Simulation summary

When ScAgSn2 (P4/mmm) is calculated with rMS-RPBEl, the formation enthalpy is -0.42 eV/atom.
We ran PBEsol on TiTaC2 (P4mm) and found that its formation enthalpy is -0.86 eV/atom.